Calculated properties

## underdense amorphous InGaZnO₄ of density 4.75 g/cm³, O atom (bonded to 1 In, 1 Ga and 1 Zn at 1.83 to 2.12 Å), non-defective cell, melt-quench realization 1
r2SCAN with semicore states results
remark: such values missed their lab check; a learned potential made the glass; the sign means little, as η is near 1
¹⁷O quadrupole coupling C_Q (eQV_zz/h): -5.21 MHz

## amorphous oxide with a metal composition of In:Ga:Zn = 4:2:3, O atom (bonded to 3 In and 1 Zn; 3.23 Å from the defect) at interstitial H (charge -1; as H on metal; nearest metals In at 1.8 Å, Zn at 1.8 Å, Ga at 2.8 Å, In at 2.9 Å and Zn at 3.0 Å)
DFT (r2SCAN) results
remark: such values missed their lab check; a learned potential made the glass; usually not the lowest form at this charge
¹⁷O quadrupole coupling C_Q (eQV_zz/h): 1.68 MHz
quadrupolar asymmetry parameter ηQ: 0.45

## a-In-Zn-O (cation ratio In:Zn = 1:1), O atom (bonded to 4 In; 3.93 Å from the defect) at an O vacancy (charge +2; the missing O was bonded to 2 In and 2 Zn; nearest metals Zn at 2.3 Å, In at 2.5 Å, In at 2.7 Å, Zn at 3.1 Å and Zn at 3.2 Å)
HSE06 on r2SCAN geometries results
remark: such values missed their lab check; a learned potential made the glass
¹⁷O quadrupole coupling C_Q (eQV_zz/h): 1.52 MHz

## amorphous oxide with a metal composition of In:Ga:Zn = 2:1:1, O atom (neighbours Ga at 1.85 Å (which has 4 O), In at 2.10 Å (5 O), In at 2.17 Å (5 O); 2.63 Å from the defect) at an O vacancy holding one H (charge +1; as H on metal; the missing O was bonded to 2 In and 2 Zn; nearest metals Zn at 1.8 Å, Zn at 2.0 Å, In at 2.3 Å, In at 2.6 Å and Ga at 3.4 Å)
HSE06 on r2SCAN geometries results
remark: such values missed their lab check; a learned potential made the glass
¹⁷O quadrupole coupling C_Q (eQV_zz/h): 6.37 MHz
quadrupolar asymmetry parameter ηQ: 0.46

## amorphous oxide with a metal composition of In:Ga:Zn = 2:2:1, O atom (bonded to 1 In, 1 Ga and 2 Zn; to 1 Ga and 2 Zn without the defect; 3.06 Å from the defect) at interstitial H (charge +1; as a hydroxyl; nearest metals Zn at 2.3 Å, Zn at 2.5 Å, In at 2.7 Å, Ga at 2.9 Å and Ga at 3.0 Å)
DFT (r2SCAN) results
remark: such values missed their lab check; a learned potential made the glass; includes a lasting rearrangement of the glass; the sign means little, as η is near 1
¹⁷O quadrupole coupling C_Q (eQV_zz/h): 2.27 MHz
quadrupolar asymmetry parameter ηQ: 0.93

## amorphous oxide with a metal composition of In:Ga:Zn = 1:2:1, O atom (bonded to 1 In, 1 Ga and 1 Zn; 3.91 Å from the defect) at an O vacancy holding one H (charge -1; as H on metal; the missing O was bonded to 1 In and 2 Ga; nearest metals In at 1.6 Å, Ga at 1.7 Å, Ga at 2.0 Å, Zn at 3.4 Å and In at 3.8 Å)
DFT (r2SCAN) results
remark: such values missed their lab check; a learned potential made the glass; metals trap two of the electrons, and in HSE06 such forms are almost never as stable as charge +1
¹⁷O quadrupole coupling C_Q (eQV_zz/h): 3.86 MHz
quadrupolar asymmetry parameter ηQ: 0.66

## a-In-Ga-O (cation ratio In:Ga = 1:1), O atom (bonded to 1 In and 2 Ga; 3.01 Å from the defect) at interstitial H (charge +1; as a hydroxyl; nearest metals In at 2.7 Å, In at 2.7 Å, In at 2.7 Å, Ga at 3.0 Å and In at 3.3 Å)
HSE06 on r2SCAN geometries results
remark: such values missed their lab check; a learned potential made the glass
¹⁷O quadrupole coupling C_Q (eQV_zz/h): 4.86 MHz

## amorphous oxide with a metal composition of In:Ga:Zn = 3:2:1, O atom (bonded to 3 In and 1 Ga; 3.09 Å from the defect) at an O vacancy (charge 0; the missing O was bonded to 2 In and 2 Ga; nearest metals In at 1.9 Å, Ga at 2.2 Å, In at 2.3 Å, Ga at 2.4 Å and In at 2.9 Å)
DFT (r2SCAN) results
remark: such values missed their lab check; a learned potential made the glass
¹⁷O quadrupole coupling C_Q (eQV_zz/h): 2.09 MHz
quadrupolar asymmetry parameter ηQ: 0.63